DFT results

formula	space group	system	functional	remark	net spin on the atom (in its Voronoi cell) [electrons]
diamond cubic Si	Fd-3m	Mg on Si's site, charge -1, spin 1/2, about C3v symmetry, nucleus: Si with 4 Si at 2.35 to 2.36 Å, 5.77 Å from the atom with the most spin, mean of 3 alike	PBEsol on HSE06 geometries	-	0.015
4H-SiC	P63mc	B on C's site next to F on C's site, 4H polytype, charge +1, spin 1/2, on the quasi-cubic site of C and the quasi-cubic site of C, about C1 symmetry, nucleus: Si with 3 C at 1.89 to 1.90 Å and 1 B at 1.96 Å, 6.32 Å from the atom with the most spin	r2SCAN on HSE06 geometries	this charge is never the stable one	0.012